Formula  Symmetry  Case  Theory  Result  measured
BiSBr  P3m1  -  HSE06+D3  lowest q = 0 optical phonon frequency ν_opt (minus sign if imaginary) 70.90 1/cm  -
InGaO3  Cmc21  -  SevenNet-l3i5+D3(BJ) (machine-learned potential)  ΔHf -1.72 eV per atom  -
Mo2Pd5Ir  Amm2  +3.38% shear strain between [100] and [001]  HSE  lowest q = 0 optical phonon frequency ν_opt (minus sign if imaginary) 49.11 1/cm  -
Sr2H4SeS3  Cm  -3% axial strain along [001] at fixed cross-section  HSE06+D3(BJ)  theoretical band gap Eg 4.05 eV  -
zinc-blende AlAs  F-43m  biaxial ε∥ = +1%, (111) plane  r²SCAN  lowest q = 0 optical phonon frequency ν_opt (minus sign if imaginary) 349.8 1/cm; average high-frequency dielectric constant 8.280; long-wavelength index of refraction (isotropic average) 2.877; extraordinary minus ordinary refractive index -0.021  unstrained AlAs (F-43m): electronic permittivity = 8.16 (300 K), refractive index = 3.11 (at 633 nm)
SrPdRhGe2  I-4m2  -  GGA-PBEsol  average volume per atom 18.9 Å³ per atom  -
Cu4TiTe4  I-42m  -  GGA-PBEsol  isotropic shear modulus μ (Hill approximation) 29.06 GPa; aggregate Young's modulus Y (VRH) 75.68 GPa; elastic stiffness constant C11 89.67 GPa; elastic stiffness constant C12 47.31 GPa; elastic stiffness constant C13 50.41 GPa  -
CuSnAsTe  R3m  -  HSE12s  mean density of states in a window of roughly ±0.2 eV centred on EF 0.086 states/eV per atom  -
TiSi3C4  R3m  at 16 GPa  GGA-PBEsol  lowest q = 0 optical phonon frequency ν_opt (minus sign if imaginary) 90.07 1/cm  -
TiMoCAs  P-6m2  -  r²SCAN  ΔHf -0.67 eV per atom  -
Zn3WN4  I-42m  -3% biaxial strain in the (100) plane, other dimensions held  PET-OMat-S (machine-learned potential)  total energy per atom referenced to zero strain 22.79 meV atom⁻¹; average in-plane stress (tensile positive) -10.33 GPa  -
In3GaAlP5  Cm  at 2 GPa  r²SCAN  length of lattice vector a 13.33 Å; length of lattice vector b 4.007 Å; unit-cell edge length c 9.841 Å; density 4.327 g/cm³; ⟨dNN⟩ 2.401 Å; smallest first-neighbour distance of phosphorus 2.342 Å  -
BaSr2La  P4/mmm  -  r²SCAN  average volume per atom 52.6 Å³ per atom  -
Al2PN  P4/mmm  -  LDA (VWN)  theoretical band gap Eg 0.00 eV  -
IrAl3  Cmcm  -  r²SCAN  mean density of states in a window of roughly ±0.2 eV centred on EF 0.198 states/eV per atom  -
Cs2RbIrO6  Fm-3m  -  PBEsol0  theoretical band gap Eg 2.22 eV  -
Sr2SbCl  R-3m  -  GGA-PBEsol  lowest q = 0 optical phonon frequency ν_opt (minus sign if imaginary) 71.34 1/cm  -
NbPd  P4/nmm  -  GGA-PBEsol  lowest q = 0 optical phonon frequency ν_opt (minus sign if imaginary) 135.9 1/cm  -
CdZnSn2O6  R3  -  LDA  me* 0.18 m0  -
NbW2CN2  Amm2  -  PET-OMAD-S (machine-learned potential)  ΔHf -0.52 eV per atom  -
TiRhNiAl  F-43m  -  HSE  mean density of states in a window of roughly ±0.2 eV centred on EF 0.602 states/eV per atom; average Fermi velocity 3.917 10⁵ m/s  -
InGaAlVAs4  Pm  uniaxial strain ε = +1.6% along [100]  r²SCAN  max. atomic spin moment ms 1.929 Bohr magnetons; total energy per atom referenced to zero strain 1.650 meV atom⁻¹; uniaxial normal stress (compression negative) 1.362 GPa  -
WPd3  P63/mmc  -  PET-OMat-S (machine-learned potential)  average volume per atom 15.2 Å³ per atom  -
GaAl2N3  Immm  biaxial ε∥ = -1.5%, (010) plane  r²SCAN  length of lattice vector a 2.856 Å; length of lattice vector b 4.158 Å; unit-cell edge length c 8.575 Å; density 5.404 g/cm³; ⟨dNN⟩ 2.003 Å; smallest first-neighbour distance of gallium 2.057 Å  -